Simulation summary

Within r2SCAN+U, Al2 Ba2 Cu1 F14 Mn1 (space group C2/c) is found to have a spin splitting between the valence band edges of 0.79 eV and an absolute difference between majority- and minority-spin CBM energies of 3.98 eV.
Within r2SCAN+U+rVV10, Cl2 Cr1 Fe1 O2 (space group Pmm2) is found to have an average Bader volume of Fe of 8.2 Å³, an average Bader volume of Cr of 8.3 Å³, an average Bader volume of O of 12.1 Å³ and an average Bader volume of Cl of 28.0 Å³.
K2AsS3 (space group C2/m) was studied in r2SCAN+rVV10, where its density-of-states mass of conduction electrons equals 1.3 m_e, its effective DOS N<sub>c</sub> (T = 300 K) equals 3.5e+19 cm^-3, its E<sub>CB2</sub> − E<sub>CB1</sub> equals 1.09 eV, its hole effective mass equals 3.3 m_e, its hole DOS effective mass equals 5.1 m_e and its valence band effective density of states N<sub>v</sub> at room temperature equals 2.9e+20 cm^-3.
Fe3 O12 Te4 (space group P2<sub>1</sub>/c) was studied in r2SCAN+U, where its net spin moment equals 0.00 μ_B/atom.
Within r2SCAN+rVV10, cubic Cs<sub>3</sub>Sb is found to have a second-order elastic constant C<sub>11</sub> of 15.3 GPa, a second-order elastic constant C<sub>12</sub> of 12.4 GPa and a second-order elastic constant C<sub>44</sub> of 13.0 GPa.
Al1 Fe5 Hf4 (space group P4/mmm) was studied in DFT-r2SCAN, where its net spin magnetisation including spin-orbit coupling equals 2.49 μB per formula unit.
Within DFT-r2SCAN, La2 Pd4 Si3 Zn1 (space group P-4m2) is found to have a real part of the dielectric constant at a wavelength of 633 nm of -1.9 and an imaginary permittivity ε″ at 633 nm of 13.
Within DFT-r2SCAN, ThNiSiH (space group P3m1) is found to have a magnitude of the H quadrupole coupling constant of 0.013 MHz and a highest pure quadrupole resonance frequency of hydrogen of 0.009 MHz.